{"formula": "amorphous InGaZnO4 (cooled at 3 K/ps)", "case": "In atom (bonded to 6 O; 3.48 Å from the defect) at an O vacancy holding one H (charge -1; as H on metal; the missing O was bonded to 2 In and 1 Zn; nearest metals Zn at 1.4 Å, Ga at 1.5 Å, In at 2.4 Å, Zn at 2.9 Å and Zn at 3.5 Å)", "xc": "HSE06 on r2SCAN geometries", "remark": "such values missed their lab check, which had only other elements; a learned potential made the glass; metals trap two of the electrons, and in HSE06 such forms are almost never as stable as charge +1", "quadrupole coupling C_Q of ¹¹⁵In [MHz]": -134}